Ge3Si11C2 [P1, #1], neutral silicon vacancy (VSi) (site 9 of 11), 32-atom cell
functional: LDA
DOS within ~0.4 eV of EF: 0.165 states/eV per atom

ZrP [R3m], neutral P vacancy (site 1 of 2), 28-atom cell
functional: HSE06
DOS within ~0.4 eV of EF: 0.306 states/eV per atom

Ti-Cu-Al compound Ti3CuAl2 [P2/m, #10]
functional: LDA
DOS within ~0.4 eV of EF: 0.973 states/eV per atom

ScHfPt4Si2 [Amm2], Ge substituting for Si (next to 3 Hf and 6 Pt), 25% Ge
functional: HSE06
DOS within ~0.4 eV of EF: 0.244 states/eV per atom